First-principles data

Fe$_2$Zr$_3$Si$_4$ (space group C2/m) / DFT-r2SCAN / net spin moment 0.00 μ_B/atom
TaRu$_3$Ca$_2$Ba$_6$O$_{18}$ (space group Cm) / r2SCAN shifted to the HSE06 gap / long-wavelength limit of the optical refractive index n$_∞$ 2.15 / electronic dielectric constant 4.63 / refractive index at 589 nm 2.26 / optical birefringence (λ → ∞) 0.058 / 589 nm birefringence 0.097 / direct optical absorption onset E$_{onset}$ at 1 μm⁻¹ 2.79 eV
UGaLiBr$_6$ (space group P-31c) / r2SCAN+U shifted to the HSE06 gap / long-wavelength limit of the optical refractive index n$_∞$ 1.96 / electronic dielectric constant 3.83 / refractive index at 589 nm 2.05 / optical birefringence (λ → ∞) 0.018 / 589 nm birefringence 0.036 / direct optical absorption onset E$_{onset}$ at 1 μm⁻¹ 2.45 eV
BiPd$_6$Sc (space group P4/mmm) / DFT-r2SCAN / unscreened free-carrier plasma energy ħω_p 3.44 eV / solar absorptance of an opaque sample 41 % / T$_{lum}$ (film thickness 10 nm) 15 % / hyperbolic window width 0.00 eV / avg. Im ε$_{inter}$ for λ from 800 to 2500 nm 35
Zr3VFe4 (space group P4/mmm) / DFT-r2SCAN / avg. Im ε$_{inter}$ for λ from 800 to 2500 nm 30
SrBiIn2O6 (space group R3) / DFT-r2SCAN / ab-plane effective electron mass 2.9 m_e / m$_e$* along c 3.4 m_e
Sc$_5$Y$_3$ (space group Pmm2) / DFT-r2SCAN / NN Sc–Sc separation 3.26 Å / minimum Y–Sc interatomic distance 3.39 Å / NN Y–Y separation 3.44 Å
CeLa$_3$Tl$_4$Se$_8$ (space group R-3m) / r2SCAN+rVV10 shifted to the HSE06 gap / computed onset energy in excess of the band gap E$_g$ 1.71 eV / direct optical absorption onset E$_{onset}$ at 10 μm⁻¹ 4.26 eV / direct-transition absorption coefficient α(589 nm) 0.00 per μm / photovoltaic efficiency limit of a 0.5 μm film from direct optical transitions 3.1 %
Mn$_2$Tl$_3$Cl$_7$ (space group I4/mmm) / r2SCAN+U+rVV10 / principal component of the electric field gradient at the manganese site -0.79 ×10²¹ V/m² / η of the EFG at Mn 0.00 / Mn quadrupolar coupling magnitude 6.27 MHz / highest zero-field quadrupole resonance frequency of the Mn nuclei 1.88 MHz
Rh2CuBi (space group Fm-3m) / DFT-r2SCAN / unscreened free-carrier plasma energy ħω_p 4.79 eV / lowest plasmon energy 13.04 eV / −ε$_1$/ε$_2$ at 633 nm 0.14 / solar absorptance of an opaque sample 44 % / T$_{lum}$ (film thickness 10 nm) 31 % / avg. Im ε$_{inter}$ for λ from 800 to 2500 nm 28
C$_{18}$H$_{16}$O$_5$S (space group P-1) / r2SCAN+rVV10 / electron band mass 7.60 m_e
Mn$_2$LaSrO$_6$ (space group I-42m) / r2SCAN+U / hyperbolic window width 0.00 eV / avg. Im ε$_{inter}$ for λ from 800 to 2500 nm 2.7
Fe6 Ir1 Pt1 (space group P4/mmm, #123) / DFT-r2SCAN / mean Fe Bader volume 11.0 Å^3 / mean Ir Bader volume 18.4 Å^3 / mean Pt Bader volume 18.6 Å^3
MgHfZrAg (space group P4mm) / DFT-r2SCAN / elastic shear modulus 46.6 GPa / Young's modulus E 118 GPa / Poisson ratio 0.26 / density ρ 7.95 g cm⁻³ / inverse volume compressibility 82.1 GPa / A^U 0.99
La3YBi5 (space group P63/mcm) / r2SCAN+rVV10 / optical dielectric constant (real part, 633 nm) 9.8 / optical dielectric constant (imaginary part, 633 nm) 20
InPt$_2$MgLi$_4$ (space group P-4m2) / DFT-r2SCAN / principal component of the electric field gradient at the magnesium site 0.30 ×10²¹ V/m² / η of the EFG at Mg 0.00 / Mg quadrupolar coupling magnitude 1.42 MHz / highest zero-field quadrupole resonance frequency of the Mg nuclei 0.426 MHz